Calculated properties

formula & symmetry & case & theory & result \\
\hline
GeN8Si3Sn2 & Pm, #6 & ε_biax = -3% in the (010) plane & PBE & effective mass of electrons 0.33 m₀ \\
O4SiTi & Cmmm, #65 & - & LDA+U & calculated minimum direct energy gap 1.392 eV \\